GGA-PBEsol gives Ac$_2$CsCuSe$_4$ (space group Cmcm) (compare: mixture) a GGA-PBEsol bandgap E$_g$ of 1.04 eV.